First-principles data

Q: What does SCAN give for BeS2 (space group Cccm)?
A: The hole mass (harmonic mean over directions) is 0.281 m_e.

Task: estimate the GGA-PBE result for Tl2As2TiS6 (space group P-3) (remark: doubtful).
Answer: mean electronic relative permittivity 10.68 and long-wavelength refractive index (mean over directions) 3.269

Task: estimate the optB86b-vdW result for Cd2SSe (space group R-3m) (at 2 GPa) (remark: doubtful).
Answer: density of states within about 0.2 eV of the Fermi level 0.123 states/eV per atom

When LaYO3 (Pnma) is measured, the static permittivity is 29 (film, La2O3 and Y2O3 combined 1:1).
Task: estimate the GGA-PBEsol result for LaYO3 (space group P3m1).
Answer: static dielectric constant 21.9

Task: estimate the GGA-PBEsol result for Zr10Al3P3 (space group P-62m) (remark: doubtful: it includes the strain energy of another functional's geometry).
Answer: formation energy -0.80 eV/atom

Q: What does GGA-PBEsol give for SrZn2P2 (space group P-3m1)?
A: The volume is 19.8 Å³/atom.

Task: estimate the GGA-PBEsol result for TaNbSb2O10 (space group Pm).
Answer: mean electron effective mass 0.44 m_e

Task: estimate the PET-OMat-S (machine-learned potential) result for W2TiVO8 (space group Immm) (-1.2% biaxial strain in the (001) plane) (remark: not the ground state; doubtful: it relaxed to a cell whose proportions differ from the given one's by over 8%).
Answer: energy relative to the unstrained cell 5.479 meV/atom and mean in-plane stress, positive in tension -6.503 GPa